Simulation summary

Crystal & Space group & System & Method & Remark & Result \\
\hline
rutile O$_{2}$Sn & No. 136 & In atom occupying a Sn lattice site adjacent to a Sb atom occupying a Sn lattice site (In$_{Sn}$–Sb$_{Sn}$), charge +1, spin 1/2, about Cs symmetry, nucleus: Sn with 6 O at 2.07 to 2.08 Å, 3.7 Å from the atom with the most spin & HSE06 & - & atomic spin population (Voronoi partitioning) 0.000 electrons \\
individual Pd atom on the (111) surface of Pt & - & - & r²SCAN+rVV10 & this method missed its lab check on metal adatoms; the program warned about an electronic state & adsorption energy referenced to the isolated gas-phase atom (negative if bound) -3.777 eV \\
Te-site-doped ZnTe (F-43m) with 5.6×10²⁰ Br atoms per cm³ (3.12% of that sublattice) & - & periodic impurity array (q = 0), undoped r2SCAN+rVV10 latt. params., w/o SOC & r2SCAN & not checked against measurements; the sampled k-points may miss some valleys & penetration of the Fermi level into the conduction band of the impurity-free host with as many electrons in a uniform positive background 0.576 eV \\
TiSi & Pnma & dissolved Ir, rich limits set by the pure elements or spontaneous vacancies, ignoring other compounds & optB86b-vdW on r²SCAN geometries & the same calculation in r2SCAN missed its lab check & Q (V_Ti mechanism, equilibrium, Ti-rich, from the most stable site) 8.46 eV; Q (V_Ti mechanism, equilibrium, Si-rich, from the most stable site) 4.38 eV \\
H diffusion along the coincidence interface of Mo(110) with two sheets of graphene & - & 16:22 surface unit cell match, twist angle 6.2°, graphene strain -0.1% and -2.6% & rev-vdW-DF2 & the same calculation in r2SCAN missed its lab check; an idealized interface & Q ∥ [-111] (incl. any defect formation) 0.80 eV; Q ∥ [1-12] (incl. any defect formation) 0.80 eV; activation energy difference relative to bulk diffusion, along the easiest direction 0.64 eV; effective boundary activation energy with segregation, Q$_{gb}$ + E$_{seg}$, minus the bulk activation energy (lowest-Q direction) -0.35 eV \\
excess Co atom in non-crystalline As$_{2}$Se$_{3}$ & - & q = 0, average of the lowest-energy sites of the cells & r2SCAN & not checked against measurements; a learned potential made the glass; the guest binds to a flaw of the glass in some cells & solution energy with respect to elemental bulk Co -0.25 eV; insertion energy relative to an isolated Co atom -4.87 eV \\
YSi & Cmcm & randomly placed Si vacancies, 6.2 per 100 lattice sites, or 12% of the Si sites, begun with parallel moments, atoms at rest, averaged over directions, two spin channels in parallel & r²SCAN + Kubo-Greenwood on PBEsol geometries & spin mixing could raise it; this functional tends to overestimate metals' moments; relaxed without spin & residual electrical resistivity 152 μΩ-cm; ρ$_{res}$/c (c = defect concentration) 24 μΩ cm per % of sites \\
cubic O$_{3}$Y$_{2}$ & No. 206 & Zn atom occupying an Y lattice site (Zn$_{Y}$), at the Y site with 6 O neighbors (average distance 2.28 Å), spin moment 0 μB in the -1 charge state and 1 μB in the -2 charge state & HSE06 & it has rearranged away from the named sites; one charge is never the lowest (negative U); the host also self-traps holes; such energies were too low in their lab check & vertical emission energy for radiative hole capture at charge state -2 3.81 eV \\
amorphous In-Ga oxide (In:Ga = 2:1) & - & In atom (bonded to 6 O; 3.82 Å from the defect) at an O vacancy holding two H (charge 0; as two H on metals; the missing O was bonded to 1 In and 2 Ga; nearest metals Ga at 1.9 Å, Ga at 2.0 Å, In at 2.5 Å, In at 3.1 Å and In at 3.3 Å) & r2SCAN & such values missed their lab check, which had only other elements; a learned potential made the glass & ¹¹⁵In quadrupole coupling C_Q (eQV_zz/h) -180 MHz; EFG asymmetry parameter η 0.58 \\
lone Mo adatom at a step of Nb(110) whose edge runs along a close-packed row & - & - & transition-state theory on PBEsol & the same calculation in r2SCAN+rVV10 missed its lab check on barriers; the adatom is metastable, as it's lower once it enters or rearranges the surface & hopping rate per path for step descent at 25 °C 3.9e-16 s⁻¹; hopping rate per path for step descent at 100 °C 1.5e-10 s⁻¹; hopping rate per path for step descent at 250 °C 0.00033 s⁻¹; hopping rate per path for step descent at 400 °C 1.1 s⁻¹ \\
gaseous PH2(SiH3) & - & name: (silyl)phosphine & binary-encounter-Bethe (BEB) theory on Hartree-Fock orbitals with an ωB97M-V threshold & this method missed its lab check & peak total electron-impact ionisation cross-section 8.84 Å² \\
first transition state in the aqueous cleavage of the Sn-O bond of Sn(CH3)2(OH)-OSn(OH)2CH3 (a cluster model of a tin-oxo resist) by H2O2 (keeping its O-O bond) & - & 3 further explicit waters, etchant at 1 mol/L, a path on which the metal first binds the new group; at this point: Sn-O forms and H transfer & B3LYP-D4/C-PCM & - & length of the Sn–O bond to the leaving group 2.136 Å; magnitude of the imaginary vibrational frequency 606 cm⁻¹; Sn···O distance for the bond being formed 2.411 Å; ∠(incoming group···central atom–leaving group) 73 ° \\
oxygen interstitial (O_i) in the vicinity of the Al$_{2}$O$_{3}$–4H-SiC(0001) interface & - & Al$_{2}$O$_{3}$/4H-SiC(000-1) C-face interface 2, 0.4 Å into the amorphous Al$_{2}$O$_{3}$, neighbours 1 Al, 1 C at q = +1 and 1 Al, 1 C at q = 0 & HISS & one site in one model; shallow levels aren't counted & trap charge state in equilibrium with E$_{F}$ at E$_{v}$ of 4H-SiC 1 e; q at E$_{F}$ = E$_{CBM}$ (4H-SiC) 0.00 e \\
HfO2/SiO2 on Si0.75Ge0.25(001) strained to Si & - & Si atom (bonded to 2 Si at 2.35 to 2.37 Å, 1 Ge at 2.39 Å and 1 Sb at 2.56 Å; bonded to the added Sb; 1.8 Å into the Si0.75Ge0.25 from the Si0.75Ge0.25/SiO2 interface at the channel's upper face) at a Si dangling bond (backed by one Ge, one O and one Si) with Sb in place of the Si (charge 0; 0.3 Å into the Si0.75Ge0.25 from the Si0.75Ge0.25/SiO2 interface at the channel's upper face) in a stack & r²SCAN ΔSCF on HSE06 geometries & atoms' shifts narrowly missed their lab check; one small model of the interface; the alloy is an ordered stand-in; the frozen core made Si's shifts 12% too large in test molecules & Si 2p BE shift (reference: mean line position inside defect-free Si$_{0.75}$Ge$_{0.25}$) -0.10 eV \\
SiO$_{2}$ on the polar planes of SiC (4H polytype) & - & C atom (bonded to 1 H at 1.08 Å and 3 Si at 1.85 to 1.86 Å; bonded to the added H; 3.9 Å into the 4H-SiC from the interface at the Si face (0001) of 4H-SiC) at a Si vacancy with added 3 H (charge -1; 3.4 Å into the 4H-SiC from the interface at the Si face (0001) of 4H-SiC) in a stack & HSE06 ΔSCF & atoms' shifts narrowly missed their lab check; one small model of the interface & C 1s CLS vs. the mean BE inside defect-free 4H-SiC -0.54 eV \\
clean GaAs(110) surface & - & surface Ga atom (bonded to 2 As, and to O of the adsorbate; 0.5 Å below the adsorbate-free surface's top heavy atom) beside reacted H2O2 (split into H2O (on Ga) and O (on As and Ga)), adsorbate coverage of 0.74 per nm² & HSE06 ΔSCF on r²SCAN+rVV10 geometries & its lab check passed, but had no case like this; its calibration, in a metal, may not carry over; other products may be lower & E$_{B}$(Ga 2p3/2) (adsorbate-free surface E$_{vac}$ = 0, calibrated to one experimental line) 1122.36 eV \\
otherwise H-covered Si(001)-2×1 & - & reaction Si4H10(g) → Si2H5* + Si2H5* (dissociative adsorption) at neighbouring atoms of two dimers in one row (bare Si and bare Si), 2.36 nm² cell & r²SCAN+rVV10 & this method missed its lab check on barriers; a barrierless path may exist & activation barrier relative to the adsorbed state 0.31 eV; apparent barrier referenced to separated reactants -0.35 eV; activation energy for the back reaction 2.43 eV; overall barrier height, largest energy difference between any state and a later, higher one 0.31 eV \\
pristine GaN(10-10) & - & ordered monolayer of the sulfonic acid C12H26O3S (R-SO3H → RSO3* + H*, R = dodecyl, H* on a surface anion), coverage 4.06 molecules nm⁻², 2 per surface cell & rev-vdW-DF2 & this kind of calculation missed its lab check & monolayer height, measured from the uncoated surface's highest atom to the molecules' highest atom with H omitted 13.8 Å \\
Ru(dmpd)2 adsorbed on Ru(0001) precovered with 5.0 O per nm² & - & 1.59 nm² cell, dmpd: 2,4-dimethylpentadienyl & r²SCAN+rVV10//rev-vdW-DF2 & the same calculation in rev-vdW-DF2 missed its lab check on clean surfaces & adsorption energy E$_{ads}$ (negative = bound) -1.74 eV; adsorption energy difference from the bare surface (positive if weaker) 0.22 eV \\
surface reaction H$_{2}$O(ads) + F(ads) → HF(ads) + OH(ads) on Ir(100) & - & - & harmonic transition-state theory on rev-vdW-DF2 & this method missed its lab check on barriers; a lower minimum lies just before the saddle & log10 of the forward rate constant in s⁻¹ at 200 °C, per site at unit coverages 13.0; log10 of the forward rate constant in s⁻¹ at 300 °C, per site at unit coverages 13.0; log10 of the forward rate constant in s⁻¹ at 400 °C, per site at unit coverages 12.7 \\
zinc-blende GeSi & - & interstitial F atom adjacent to an interstitial O atom (F$_{i}$–O$_{i}$), an ordered alloy, charge 0, spin 1/2, about Cs symmetry, nucleus: Ge with 4 Si at 2.40 Å, 3.83 Å from the atom with the most spin & PBEsol on HSE06 geometries & this charge is never the stable one; sensitive to the k-mesh; the isotropic part lacks core polarization & ⁷³Ge isotropic HF parameter a -9.90 MHz; uniaxial part (A∥ − A$_{iso}$)/2 of the Ge-73 hyperfine tensor -2.14 MHz \\
Cd-substituted perovskite BaZrO$_{3}$ (1 Cd on Ba sites per 8 formula units) & - & no residual stress, S.G. Pm & r²SCAN+rVV10 & not checked against measurements & effective coordination number (ECoN) of Cd 4.7; greatest distance of any Cd atom from its ideal site 0.64 Å; average bond length at the Zr sites 2.103 Å; minimum Zr bond distance d$_{min}$ 2.062 Å; effective coordination number (ECoN) of Zr 6; greatest distance of any Zr atom from its ideal site 0.07 Å \\
NH$_{2}$/NH-terminated β-Si$_{3}$N$_{4}$(0001) (6.0 NH$_{2}$ nm⁻², 6.0 NH nm⁻²) & - & band of the N-H stretch of weakly hydrogen-bonded NH bonded to Hf and Si (one mode per cell) at the reacting site after the step N-Hf(NH2)(NEtMe)2* + NH3 → N-Hf(NH2)2(NEtMe)* + HNEtMe (earlier: Hf(NEtMe)4 binds at N-H and loses NEtMe as HNEtMe, then NH3 replaces the grafted group's NEtMe with NH2, releasing HNEtMe), lateral cell size 1.5 nm² & PBEsol & not checked against measurements; the product may have lower forms & IR intensity per cell with the field normal to the surface 3.8 km/mol \\
amorphous In-Ga mixed oxide with a molar In-to-Ga ratio of 1:2 & - & O atom (of a hydroxyl; neighbours Ga at 1.85 Å (which has 4 O), In at 2.25 Å (4 O); H at 0.973 Å; 0.97 Å from the defect) at interstitial H (charge -1; as a hydroxyl; nearest metals Ga at 2.5 Å, Ga at 2.6 Å, In at 2.7 Å, In at 3.2 Å and Ga at 3.2 Å) & r2SCAN & such values missed their lab check; a learned potential made the glass; metals trap two of the electrons, and in HSE06 such forms are almost never as stable as charge +1 & C_Q (e²qQ/h) of ¹⁷O -6.43 MHz; EFG asymmetry parameter η 0.82 \\